First-principles data

r2SCAN predicts that FeIr$_3$ (Pm$\bar{3}$m, No. 221) (at 600 K) has a phonon frequency below which 50% of the heat is carried of 74 cm^-1 and a phonon frequency below which 90% of the heat is carried of 141 cm^-1.
r2SCAN+SOC gives electrons in GaAlAsP (R3m, No. 160) a maximum S²σ/τ at 300 K for abs(S) ≥ 100 μV/K of 13 ×10¹⁰ W/(m K² s) and a maximum S²σ/τ at 600 K for abs(S) ≥ 100 μV/K of 50 ×10¹⁰ W/(m K² s).